r²SCAN predicts that Ga substituting for Ge or Si at the interface of Ge grown on Si0.25Ge0.75(001) (0.79×10¹⁴ per cm²) (remark: the alloy is an ordered stand-in) has a bulk-to-interface segregation energy ΔE_seg (Si0.25Ge0.75 bulk reference) of -0.10 eV and a solute segregation energy ΔE_seg referenced to a bulk-like site in Ge of 0.03 eV.
r²SCAN predicts that S in place of Si at the interface of NiSi2(111) on Si(111), type A (0.49×10¹⁴ per cm²) (remark: an idealized interface; this method failed its lab check) has a solute segregation energy ΔE_seg referenced to a bulk-like site in Si of -1.29 eV, a bulk-to-interface segregation energy ΔE_seg (NiSi2 bulk reference) of -1.15 eV and a change in electron barrier height upon doping of -0.06 eV.
r²SCAN predicts that the Bi-on-Ge or Bi-on-Si substitutional defect at the interface of SiO2 on (001) Si0.75Ge0.25 (1.66×10¹⁴ per cm²) (remark: the reference site may not be converged; an idealized interface; this method failed its lab check) has a bulk-to-interface segregation energy ΔE_seg (Si0.75Ge0.25 bulk reference) of -0.04 eV.
HSE predicts that In_Si at the C49-TiSi2(021)/Si(110) interface (1.19×10¹⁴ per cm²) (remark: the contact is strongly strained; the reference site may not be converged; a lone dopant may differ; an idealized interface; the same calculation in r2SCAN failed its lab check) has a solute segregation energy ΔE_seg referenced to a bulk-like site in Si of -1.72 eV, a ΔE_seg from C49-TiSi2 of -1.16 eV and a partitioning energy of the impurity between C49-TiSi2 and Si, referenced to bulk Si of -0.56 eV.
r²SCAN predicts that B on the shared Ge/Si sublattice at the interface of NiSi0.5Ge0.5(10-1) with Si0.5Ge0.5(111) (1.88×10¹⁴ per cm²) (remark: an idealized interface; this method failed its lab check) has a bulk-to-interface segregation energy ΔE_seg (Si0.5Ge0.5 bulk reference) of -0.63 eV, a bulk-to-interface segregation energy ΔE_seg (NiSi0.5Ge0.5 bulk reference) of -0.90 eV and an impurity energy difference (NiSi0.5Ge0.5 bulk minus Si0.5Ge0.5 bulk) of 0.26 eV.
HSE predicts that Sn substituting for Si at the C54-TiSi2(010)/Si(001) interface (1.35×10¹⁴ per cm²) (remark: the contact is strongly strained; an idealized interface; the same calculation in r2SCAN failed its lab check) has a solute segregation energy ΔE_seg referenced to a bulk-like site in Si of -0.49 eV, an E_seg (bulk C54-TiSi2 → interface) of -0.89 eV and an E_bulk(C54-TiSi2) − E_bulk(Si) of the dopant of 0.40 eV.
r²SCAN gives Pt dopant on the interfacial Co site of the CoSi2(001)/Si(001) contact, sevenfold interface structure (1.69×10¹⁴ per cm²) (remark: the contact is strongly strained; an idealized interface; this method failed its lab check) a bulk-to-interface segregation energy ΔE_seg (CoSi2 bulk reference) of -0.43 eV.
HSE gives C substituting for Si at the TiSi(101)/Si(001) interface (1.69×10¹⁴ per cm²) (remark: another sort of site lies lower; a lone dopant may differ; an idealized interface; the same calculation in r2SCAN failed its lab check) a solute segregation energy ΔE_seg referenced to a bulk-like site in Si of -0.20 eV, a bulk-to-interface segregation energy ΔE_seg (TiSi bulk reference) of -0.77 eV, a relative solute energy in bulk TiSi (solute in bulk Si taken as zero) of 0.58 eV and a change in electron barrier height upon doping of 0.01 eV.
r²SCAN gives Ga_Si at the C49-TiSi2(131)/Si(111) interface (0.65×10¹⁴ per cm²) (remark: an idealized interface; this method failed its lab check) a solute segregation energy ΔE_seg referenced to a bulk-like site in Si of -0.81 eV, a ΔE_seg from C49-TiSi2 of -0.10 eV and a change in electron barrier height upon doping of 0.00 eV.
r²SCAN gives NiSi2(001)/Si(001), F interstitial at the interface (1.69×10¹⁴ per cm²) (remark: another sort of site lies lower; an idealized interface; this method failed its lab check) a solute segregation energy ΔE_seg referenced to a bulk-like site in Si of -1.08 eV, a bulk-to-interface segregation energy ΔE_seg (NiSi2 bulk reference) of -2.34 eV, a relative solute energy in bulk NiSi2 (solute in bulk Si taken as zero) of 1.26 eV and a change in electron barrier height upon doping of 0.18 eV.
r²SCAN predicts that an interfacial C_Ge or C_Si defect in the Si0.75Ge0.25/Si(001) heterostructure (1.69×10¹⁴ per cm²) (remark: the alloy is an ordered stand-in) has a solute segregation energy ΔE_seg referenced to a bulk-like site in Si of -0.04 eV, a bulk-to-interface segregation energy ΔE_seg (Si0.75Ge0.25 bulk reference) of -0.10 eV, a relative solute energy in bulk Si0.75Ge0.25 (solute in bulk Si taken as zero) of 0.06 eV and a change in ΔEv and ΔEc (Si0.75Ge0.25 − Si) of -0.01 eV.
r²SCAN predicts that substitutional N on the O site at the Au(001)/β-Ga2O3(100) interface (2.83×10¹⁴ per cm²) (remark: an idealized interface; this method failed its lab check on Si and Ge) has a segregation energy E_seg from the β-Ga2O3 bulk to the interface of -1.47 eV and a change in electron barrier height upon doping of 0.50 eV.